DFT results

Q: What does LDA give for A7 P (uniaxial [1$\bar{1}$00] strain of -0.5%)?
A: The density of electronic states g(E) within roughly 0.2 eV on either side of the Fermi level is 0.188 states/eV per atom and the average Fermi velocity is 6.334 10⁵ m/s.

Q: What does rMS-RPBEl give for TiB$_3$ (R$\bar{3}$m, no. 166)?
A: The density of electronic states g(E) within roughly 0.2 eV on either side of the Fermi level is 0.281 states/eV per atom.

Q: What does WC give for W$_2$FeB$_2$ (P4/mbm, no. 127)?
A: The density of electronic states g(E) within roughly 0.2 eV on either side of the Fermi level is 0.488 states/eV per atom, the spin polarization near the Fermi level is -42.31 % and the largest atomic spin magnetic moment is 1.514 μ_B.

Q: What does vdW-DF-C09 give for Au$_5$Sn$_4$Bi (P3m1, no. 156)?
A: The density of electronic states g(E) within roughly 0.2 eV on either side of the Fermi level is 0.338 states/eV per atom.

Task: estimate the PBEsol result for SrMgPt$_4$Sn$_2$ (R$\bar{3}$m, no. 166) (+1.5% uniaxial deformation along [0001], cell otherwise fixed).
Answer: density of electronic states g(E) within roughly 0.2 eV on either side of the Fermi level 0.352 states/eV per atom

Task: estimate the HISS result for TaNbWMo (F-43m) (+2.25% uniaxial strain along [001], other dimensions held).
Answer: density of electronic states g(E) within roughly 0.2 eV on either side of the Fermi level 0.662 states/eV per atom, average Fermi velocity 7.206 10⁵ m/s, strain energy per atom 7.782 meV per atom and uniaxial normal stress (compression negative) 7.210 GPa

Q: What does vdW-DF3-opt2 give for In$_4$NAs$_3$ (Pmm2, no. 25) (+1.5% biaxial strain in (001), no Poisson relaxation)?
A: The density of electronic states g(E) within roughly 0.2 eV on either side of the Fermi level is 0.048 states/eV per atom.

Task: estimate the r2SCAN result for ErTi2Ga4 (I4/mmm) (remark: doubtful).
Answer: density of electronic states g(E) within roughly 0.2 eV on either side of the Fermi level 0.802 states/eV per atom and spin polarization near the Fermi level -15.83 %

Q: What does r2SCAN+rVV10 give for FeRh$_2$Al (P4/mmm, no. 123) (constrained to the FeRh$_2$In lattice)?
A: The density of electronic states g(E) within roughly 0.2 eV on either side of the Fermi level is 0.518 states/eV per atom, the average Fermi velocity is 3.636 10⁵ m/s, the spin polarization near the Fermi level is -38.40 % and the largest atomic spin magnetic moment is 3.487 μ_B.

Task: estimate the r2SCAN result for NiCo$_2$CuSn$_4$ (C2/m, no. 12).
Answer: density of electronic states g(E) within roughly 0.2 eV on either side of the Fermi level 0.579 states/eV per atom

Task: estimate the LDA result for VAsSiO (Pmma) (on the lattice of CrAsSiO).
Answer: density of electronic states g(E) within roughly 0.2 eV on either side of the Fermi level 0.615 states/eV per atom, spin polarization near the Fermi level 42.48 % and largest atomic spin magnetic moment 1.206 μ_B

Q: What does PBEsol+SOC give for BaMoCl$_6$ (R$\bar{3}$, no. 148)?
A: The density of electronic states g(E) within roughly 0.2 eV on either side of the Fermi level is 0.708 states/eV per atom, the largest atomic spin magnetic moment is 1.610 μ_B and the maximum on-site orbital magnetic moment (absolute value) is 0.139 μ_B.